Calculated properties

[HSE06] zinc-blende cadmium(II) sulfide, point defect Asᵢ: nearest-neighbour As–S distance, charge state +1 = 2.31 Å, nearest-neighbour As–S distance, charge state 0 = 2.20 Å
[HSE06] Ge₄Se₃S (P1̄, triclinic), point defect As_Ge, chemically ordered alloy, 2i lattice site, coordination shell of 1 S and 2 Se with mean radius 2.53 Å: nearest-neighbour As–S distance, charge state +1 = 2.29 Å, off-centre displacement of the As atom at charge +1 = 0.24 Å, nearest-neighbour As–Se distance, charge state -1 = 2.43 Å, off-centre displacement of the As atom at charge -1 = 0.93 Å
[r²SCAN+rVV10] 1T-hafnium disulphide (P3̄m1, trigonal), point defect Asᵢ: nearest-neighbour As–S distance, charge state +1 = 2.65 Å, nearest-neighbour As–S distance, charge state -1 = 2.22 Å